H₂S on amorphous SiO₂ bearing 4.1 nm⁻² F, coverage 0.69 per nm², intact / RPA+rSE@PBEsol//r2SCAN+rVV10 (remark: not checked against measurements; one small patch, and a learned potential made the glass; the surface is metastable, as it has a lower form) / adsorption energy (negative if bound): -0.26 eV